Simulation summary

* Mn-Sn compound Mn3Sn2 (No. 62), (001) slab: BEEF-vdW, on RPBE's structures BEEF-vdW oxygen adsorption energy E_ads -1.03 eV
* manganese iron silicide (Mn3FeSi4) (No. 146), (10-11) slab: BEEF-vdW, on RPBE's structures BEEF-vdW oxygen adsorption energy E_ads -0.69 eV
* LaSb (P4/mmm), (112) surface: BEEF-vdW, on RPBE's structures BEEF-vdW oxygen adsorption energy E_ads -1.62 eV
* τ-Al2Co21B6(111): BEEF-vdW, on RPBE's structures BEEF-vdW oxygen adsorption energy E_ads -0.55 eV